Simulation summary

Compound, Space group, Case, Method, "Distance from the Sn atom to its nearest neighbour, Cd (charge -2) [Å]", Displacement of the Sn atom from the lattice site (charge -2) [Å]
ordered Mg0.75Cd0.25Te, "P-43m, No. 215", "tin at the magnesium position (Sn_Mg), ordered phase of the alloy", DD-RSH-CAM, 2.83, 0.70